## Si diffusion in bulk Cu
RPBE results
remark: the same calculation in r2SCAN missed its lab check
Si–V pair migration energy (Cu sites): 0.65 eV